SiBr3 (space group R-3, no. 148), with the lattice vectors of SiI3 by mTASK (remark: doubtful) -> effective mass of electrons 3.51 m_0